Formula, Symmetry, Case, Method, Remark, Result
YAuIn, P31m, "neutral Au vacancy (next to 6 In and 3 Y), 27-atom cell", DFT-r2SCAN, -, N(E) within ~0.4 eV of EF 0.438 states/eV per atom
MnPt7Si2, I4/mmm, -, DFT-PBEsol, not the ground state, magnetic moment 0.42 μ_B/atom
Nb2CuAl3, P6_3/mmc, -, DFT-PBEsol, -, compression modulus 161 GPa
Sr4IrO6, R-3c, "substitutional cadmium on the iridium site (Cd_Ir), 1-in-4 replacement", DFT-HSE06, -, computed widest DOS gap near the Fermi level EF 1.567 eV; computed energy separation between the highest filled and lowest empty states 0.234 eV; cell spin magnetic moment 5 Bohr magnetons; maximum atom-resolved spin moment 1.188 Bohr magnetons